DFT results

compound & symmetry & case & functional & remark & result \\
\hline
AlP & P4$_2$/mnm & - & HSE06 & - & mean atomic volume 21.5 Å³ per atom \\
AlYPd$_2$ & P4/mmm & - & LDA & - & mean atomic volume 16.7 Å³ per atom \\
YLuO$_3$ & R32 & - & DD-RSH-CAM & - & calculated E$_g$ 7.44 eV \\
WMo$_7$ & I4/mmm & - & EAM (force field) & - & lowest Γ-point phonon frequency excluding acoustic modes (imaginary reported as negative) 139.7 1/cm \\
BaHSI & P6$_3$mc & - & WC & - & mean atomic volume 32.5 Å³ per atom \\
Li$_2$TaBiO$_6$ & R3 & +1.5% (0001) biaxial strain & r2SCAN & - & mean atomic volume 11.2 Å³ per atom \\
GaAl$_4$P$_4$As & R3m & - & r2SCAN & - & electron band mass 0.33 m_0 \\
FrLiHgS$_2$ & I$\bar{4}$m2 & sheared by +0.75% between the [110] and [001] axes & HSE06 & - & calculated minimum direct band gap 2.062 eV \\
CaMgSn$_2$O$_6$ & Imm2 & - & rigid-ion Morse (force field) & doubtful: the cell and its end members may not have kept one structure & enthalpy of mixing ΔH$_{mix}$ from the Imma end members CaSnO$_3$ and MgSnO$_3$ 21.02 meV/atom \\
Cs$_3$RhF$_6$ & R$\bar{3}$ & - & PET-MAD-S 1.6 (machine-learned potential) & - & ΔH$_f$ -2.62 eV per atom \\
ZnMoN2 & P63/mmc & +0.75% biaxial strain in the (10-10) plane & AM05 & - & mean atomic volume 9.7 Å³ per atom \\
ScIn$_2$N$_3$ & P$\bar{3}$m1 & -1.5% (0001) biaxial strain & r2SCAN & - & lowest Γ-point phonon frequency excluding acoustic modes (imaginary reported as negative) 112.8 1/cm; Tr(κ$_L$)/3 at 300 K 15.14 W/(m·K); 300 K lattice thermal conductivity (LTC) transverse to the c axis 15.89 W/(m·K); phonon thermal conductivity along the c-axis at 300 K 13.63 W/(m·K); average lattice thermal conductivity of the isotopically pure crystal at 300 K 15.16 W/(m·K) \\